MgCdZn4O6 (space group Cm, no. 8); HSE06@PBE; calculated electronic band gap: 2.29 eV
Hf2TiS6, two-dimensional crystal; HSE06; electron affinity: 5.20 eV